DFT results

rev-vdW-DF2//r2SCAN+rVV10 gives the reaction RuO4 → RuO3* + O* at a full inhibitor layer of octylphosphonic acid (bound by OctPO3H2 → PC8H18O3* + ½ H2; 5.7 per nm²) on bare Ru(0001) (1.57 nm² cell) (remark: not checked against measurements; its electronic state is in doubt; the top may be a constrained point on the way into the layer) an apparent barrier (transition state vs. separated reactants) of 2.22 eV and a ΔE‡ shift of the TS level by the inhibitor (inhibited − uninhibited, best site on each) of 6.76 eV.

optB88-vdW//r2SCAN+rVV10 gives the reaction MoCl5 → MoCl4* + Cl* at a full inhibitor layer of iodoethane (bound by EtI → C2H5* + I*; 2.6 per nm²), less one molecule per cell, on bare Mo(110) (1.54 nm² cell) (remark: not checked against measurements; its electronic state is in doubt; the inhibitors move aside, over an unknown barrier) an energy of the adsorbed products relative to the separated reactants of -5.46 eV.

r2SCAN+rVV10 predicts that an inhibitor layer of 2,2,6,6-tetramethyl-3,5-heptanedione (enol) (bound by Hthd → C11H19O2* + ½ H2) on pristine (100) surface of TiN (lateral cell area 1.78 nm², 0.6 molecules per square nanometre) has a work function of 2.74 eV.

transition-state theory on optB88-vdW//r2SCAN+rVV10 predicts that the reaction AlMe2(OiPr) → AlMe(OiPr)* + Me* (AlMe2(OiPr) = isopropoxodimethylaluminium) at a full inhibitor layer of butanethiol (bound by BuSH → C4H9S* + ½ H2; 6.1 per nm²) on bare W(110) surface (at a gas pressure of 10 Pa, in a 1.48 nm² simulation cell) (remark: not checked against measurements; a higher saddle may lie on the way; from a constrained structure, not a true saddle; the inhibitors move aside, over an unknown barrier; the product can fall back, so it assumes a further step that takes 1 s; with estimated vibrations) has a log10 of the net rate per site in s⁻¹ at 150 °C, ignoring competing reactions of -52.0, a log10 of the net rate per site in s⁻¹ at 250 °C, ignoring competing reactions of -45.1 and a log10 of the net rate per site in s⁻¹ at 350 °C, ignoring competing reactions of -40.4.

transition-state theory on r2SCAN+rVV10 predicts that the reaction HfCl4 → HfCl3* + Cl* at a full inhibitor layer of 1,2-ethanedithiol (bound by ethanedithiol + OH* → C2H5S2* + H2O; 3.3 per nm²) on amorphous HfO2 with 6.7 OH per nm² (1.19 nm² cell, gas at 10 Pa) (remark: not checked against measurements; one patch of a glass that a learned potential made; with estimated vibrations) has a log10 of the forward prefactor in s⁻¹ at 250 °C, with the adsorbed state as the initial state of 12.7 and a base-10 logarithm of the unimolecular rate constant from the adsorbed state in s⁻¹ at 250 °C of 2.2.

transition-state theory on ωB97M-V//r2SCAN+rVV10 gives dicobalt hexacarbonyl tert-butylacetylene adsorbed on a full inhibitor layer of (dimethylamino)trimethylsilane (bound by SiMe3(NMe2) + H* → SiC3H9* + C2H7N; 2.8 per nm²), less one molecule per cell, on amorphous SiO2 with 4.1 OH per nm² (1.45 nm² cell, gas at 10 Pa) (remark: not checked against measurements; its electronic state is in doubt; one patch of a glass that a learned potential made; the slab has a lower form; with estimated vibrations) a lg θ_eq for molecular adsorption at 250 °C, with no reactions considered of -6.9.

transition-state theory on r2SCAN+rVV10 predicts that the reaction [C6H6N]* + Ta(NtBu)(NMe2)3 → NMe2* + [C6H6N]Ta(NtBu)(NMe2)2 (Ta(NtBu)(NMe2)3 = (tert-butylimido)tris(dimethylamido)tantalum) at a full inhibitor layer of aniline (bound by aniline → C6H6N* + ½ H2; 5.4 per nm²), less one molecule per cell, on bare Cu(111) surface (at a gas pressure of 10 Pa, in a 1.48 nm² simulation cell) (remark: not checked against measurements; a surface atom is drawn up, over an unknown barrier; no saddle was found; the products lie above the transition state; with estimated vibrations) has a log10 of the net rate per site in s⁻¹ at 150 °C, ignoring competing reactions of -23.9, a log10 of the net rate per site in s⁻¹ at 250 °C, ignoring competing reactions of -18.9 and a log10 of the net rate per site in s⁻¹ at 350 °C, ignoring competing reactions of -15.5.